DFT results

compound	case	theory	remark	result
nitrogen on the oxygen site near the interface of a-SiO2 on a-InGaZnO4	0.8 Å into the amorphous InGaZnO4 from interface 1, at a site bonded to 1 Ga + 1 In + 1 Si	HSE	one site in one model; this method missed its lab check	isotropic O-17 hyperfine coupling of the atom with the most spin (charge state +3) -36.1 MHz
indium on the hafnium site near the interface of a-HfO2 on a-InGa3Zn2O8	5.7 Å into the amorphous HfO2 from interface 1, at a site bonded to 7 O	HSE	one site in one model; this method missed its lab check	isotropic O-17 hyperfine coupling of the atom with the most spin (charge state 0) -62.0 MHz